DFT results

Calculations on a neutral Vac_Al center (next to 6 Al and 6 Ti) in Ti4Al5 [I4/mmm] (27-atom host supercell) with DFT (r2SCAN) yield a density of states within about 0.4 eV of the Fermi energy of 0.738 states/eV per atom.